DFT results

compound; system; theory; remark; enthalpy at 298 K relative to the separated reactants [kJ/mol]
reactant complex of the gas-phase abstraction Ru(acac)2(CO)2 + H → Ru(CH3C(O)CHC(CH2)O)(acac)(CO)2 + H2; "doublet; acac: acetylacetonate"; ωB97M-V//ωB97X-D3(BJ); not checked against measurements; 0.6